Calculations on BaMg4Ga2Al (P4/mmm) with PBEsol yield a bulk modulus of 41 GPa. Calculations on CoRuTa4 (I422) with r2SCAN yield a bulk modulus of 234 GPa.